First-principles data

ZrPdTe (P4/nmm)
functional: DFT-r2SCAN
bulk modulus: 102 GPa

CsYIr4Ge4 (P4/mmm)
functional: r2SCAN+rVV10
G-modulus: 50 GPa
tensile modulus: 123 GPa

Ca2Ti4O7 (I4/mmm)
functional: DFT-r2SCAN
remark: the magnetic order is undecided
magnetic moment per atom: 0.08 Bohr magnetons per atom

ε-copper(I) antimonide (Pmmn)
functional: DFT-r2SCAN
energy relative to competing phases: 101 meV/atom
density of states at the Fermi level: 0.26 per eV per atom

Hf$_2$BiNaO$_6$ (R3), (02-21) facet
functional: DFT-r2SCAN
surface energy: 1.17 J/m^2

ScCuGaGe24Si32P5 (P1), no spin
functional: DFT-r2SCAN
calculated band gap: 0.27 eV

Hf$_4$O$_{10}$C (P-1), (001) facet
functional: DFT-r2SCAN
E$_{vac}$ − E$_{VBM}$: 8.45 eV

KWO3 (Pm-3m)
functional: DFT-r2SCAN
formation energy from the elements: -2.33 eV atom⁻¹

Ir$_2$Rh$_5$Ta$_4$Hf$_2$Sb$_7$ (C2), (001) facet
functional: DFT-r2SCAN
surface energy: 1.48 J/m^2

Th7Co4Ge3Si6 (P-6)
functional: DFT-r2SCAN
formation energy from the elements: -0.73 eV atom⁻¹

MnPrB$_4$ (I4/mmm)
functional: DFT-r2SCAN
remark: 4f moments left out
magnetic moment per atom: 0.00 Bohr magnetons per atom

CsC$_4$ (R-3m), (0001) facet
functional: r2SCAN+rVV10
surface energy: 0.13 J/m^2